HISS predicts that NbAl [P2₁3] has a volume of 17.1 Å³ per atom.